We ran transition-state theory on rev-vdW-DF2//r2SCAN+rVV10 on tris(acetylacetonato)iridium adsorbed on a full inhibitor layer of (dimethylamino)trimethylsilane (bound by SiMe3(NMe2) → SiC5H14N* + ½ H2; 1.9 per nm²), less one molecule per cell, on bare Ru(0001) (1.57 nm² cell) (remark: not checked against measurements; with estimated vibrations) and found that its log10 of the rate constant of molecular desorption in s⁻¹ (150 °C) is 10.8.

When MoO2Cl2 adsorbed on m-HfO₂(1̄11) with surface chlorine in both bridging (6.9 nm⁻²) and terminal (2.3 nm⁻²) positions (A = 1.31 nm² per cell) is calculated with transition-state theory on ωB97M-V//r2SCAN+rVV10 (remark: not checked against measurements; includes the strain of a crowded layer), the log10 of the rate constant of molecular desorption in s⁻¹ (150 °C) is 11.6 and the log10 of the rate constant of molecular desorption in s⁻¹ (250 °C) is 12.6.

When tetrakis(ethylmethylamido)hafnium adsorbed on α-cristobalite SiO2(101) with 4.9 NH2 per nm² (1.63 nm² cell) is calculated with transition-state theory on r2SCAN+rVV10 (remark: not checked against measurements; the slab has a lower form; the surface is metastable, as it has a lower form), the log10 of the rate constant of molecular desorption in s⁻¹ (150 °C) is 11.5.

When tricarbonyl(trimethylenemethane)ruthenium adsorbed on a full inhibitor layer of aniline (bound by aniline → C6H6N* + ½ H2; 3.9 per nm²) on clean copper (100) surface (A = 1.01 nm² per cell) is calculated with transition-state theory on rev-vdW-DF2//r2SCAN+rVV10 (remark: not checked against measurements; with estimated vibrations), the log10 of the rate constant of molecular desorption in s⁻¹ (150 °C) is 12.8.

When tetrakis(dimethylamido)hafnium adsorbed on F-terminated TiN(111) (a full F monolayer on the sites of the next N layer) (A = 0.93 nm² per cell) is calculated with transition-state theory on optB88-vdW//r2SCAN+rVV10 (remark: not checked against measurements), the log10 of the rate constant of molecular desorption in s⁻¹ (150 °C) is 10.0 and the log10 of the rate constant of molecular desorption in s⁻¹ (250 °C) is 11.9.

We ran transition-state theory on r2SCAN+rVV10 on trichloro(cyclopentadienyl)hafnium adsorbed on a full inhibitor layer of butanethiol (bound by BuSH → C4H9S* + ½ H2; 6.1 per nm²), less one molecule per cell, on bare W(110) (1.48 nm² cell) (remark: not checked against measurements; the reference layer relaxed to a lower form; with estimated vibrations) and found that its log10 of the rate constant of molecular desorption in s⁻¹ (150 °C) is 12.6.